Calculations on Sc5NbN6 [C2/m] with r²SCAN yield a density ρ of 4.99 g/cc, a signed distance to the hull of all other phases (positive above) of 23 meV per atom, a cohesion energy of 6.66 eV/atom and a total density of states (TDOS) at EF of 0.22 per eV per atom.
Calculations on Mg4Si3As6Te [R3] with r2SCANh yield a computed bandgap energy of 2.47 eV.
Calculations on XeCl2 [I4/mmm] with HSE06+D3 yield a highest Γ-point phonon frequency without LO–TO splitting (HSE06) of 549 1/cm, a fraction of the total IR intensity in the strongest line (HSE06) of 88 %, a HSE06 IIR of the most intense line of 4 km/mol per formula unit, a summed intensity of all IR-active modes per unit volume with the HSE06 hybrid functional of 0.03 km/mol per Å³ and a position of the strongest IR peak (HSE06) of 63 1/cm.
Calculations on orthorhombic GaAl₄P₅ [Imm2] with r2SCAN+rVV10 yield a density ρ of 2.71 g/cc, a signed distance to the hull of all other phases (positive above) of 2 meV per atom and a cohesion energy of 4.26 eV/atom.
With r2SCAN+U, we obtain for CaMn(CO3)2 [R-3] a magnetic moment of 0.00 μ_B/atom.
With r²SCAN, we obtain for a (110) slab of orthorhombic Sr₂CeO₄ [Pbca] a γ_surf of 0.89 J m-2.
With Slack's formula on r2SCAN's elastic constants, we obtain for trigonal Ta₂V₄O₉ [P-3c1] a lattice thermal conductivity at 300 K from the Slack model of 2.8 W/mK.
With r²SCAN, we obtain for rhombohedral Cu₄Hg₂Zn [R-3] an E_f of 0.09 eV/atom.
Calculations on cubic Al₂Mo₃O₁₂ [Ia-3d] with HSE06 yield a computed bandgap energy of 5.18 eV.
With r²SCAN, we obtain for NiZnAl4 [P4/nbm] an atomic volume of 14.6 A^3/atom.
With r²SCAN, we obtain for monoclinic Sr₃Be₄Si₄B₄O₂₁ [P2₁] (remark: without LO-TO splitting) a highest optical phonon frequency at Γ of 1209 1/cm.
With Boltzmann equation in PBEsol, we obtain for orthorhombic KAlO₂ [Pna2₁] (temperature: 300) an average lattice thermal conductivity at 300 K from the Boltzmann transport equation (PBEsol) of 2.29 W/mK, a lattice thermal conductivity along the least conductive direction at 300 K (BTE, PBEsol) of 2.05 W/mK, a lattice thermal conductivity anisotropy κ_max/κ_min at 300 K (PBEsol, BTE) of 1.24, a mean relative phonon linewidth at 300 K (BTE, PBEsol) of 5.41 % and a fraction of lattice thermal conductivity due to wave-like tunneling at 300 K from the Boltzmann transport equation with PBEsol of 30.73 %.
Calculations on Y4InS3 [Pm-3m] with r²SCAN yield an atomic volume of 23.5 A^3/atom.
With rVV10, we obtain for rhombohedral In₂AsTe₄ [R-3m] a computed bandgap energy of 0.00 eV.
Calculations on monoclinic Na₇BiMg₂HgTeO₁₂ [C2] with Boltzmann equation in r2SCAN yield an off-diagonal fraction κOD/κL at 300 K (BTE, r2SCAN) of 16.88 %, a max/min LTC anisotropy at 300 K (DFT-r2SCAN + BTE) of 1.31, a minimum over directions of the lattice thermal conductivity κl at 300 K from r2SCAN Boltzmann transport of 2.08 W/mK, a mean fractional phonon linewidth ⟨Γ/ω⟩ at T = 300 K from r²SCAN of 2.5 % and a r2SCAN direction-averaged lattice thermal conductivity κL at 300 K of 2.36 W/mK.
With r²SCAN, we obtain for monoclinic NiV₂O₆ [C2/m] a shear modulus of 34 GPa and a Young's modulus of 85 GPa.
With r²SCAN, we obtain for PbSnGeTe3 [Cm] a bulk elastic modulus of 29 GPa.
Calculations on triclinic Tl₂AgGa₃Al₄S₁₂ [P1] with r²SCAN yield a maximum directional lattice thermal conductivity at 300 K from the Boltzmann transport equation with r2SCAN of 1.38 W/mK.
With r²SCAN, we obtain for trigonal Zr₂CI₂ [P-3m1] a spectral width of the hyperbolic region of 0.00 eV, a C* (CIE L*C*h) of 5, a CIELAB L* of 59, an a* of -5, a b* of 2 and a lowest plasma energy ħω_p over all polarisations of 0.19 eV.
With r²SCAN, we obtain for monoclinic La₂AgAuO₆ [P2/c] a computed minimum vertical gap between the valence and conduction bands of 1.36 eV.
With PBEsol, on the structure from r2SCAN, of the electrons alone, at long wavelengths, we obtain for rhombohedral Tl₂BiInS₄ [R-3m] a n_PBEsol of 3.561 and an optical birefringence from the PBEsol functional of 0.281.
With r2SCAN+U, we obtain for orthorhombic NiTeO₃ [Pnma] a density ρ of 6.63 g/cc.
With r²SCAN, we obtain for BaMgSi [P4/nmm] an E_f of -0.48 eV/atom.
Calculations on YAlGe [P63/mmc] with r²SCAN yield a shear modulus of 49 GPa and a Young's modulus of 123 GPa.